Computed values

| formula | space group | theory | orientationally averaged effective hole mass (harmonic average) [m_e] | G_VRH [GPa] | polycrystalline Young's modulus (Hill) [GPa] | E − E(R-3c) [meV atom⁻¹] | Poisson's ratio (Hill) |
|---|---|---|---|---|---|---|---|
| YAlO3 | Imma | PBEsol+D3(BJ)-ATM | 0.965 | 105.6 | 270.8 | -1.76 | 0.282 |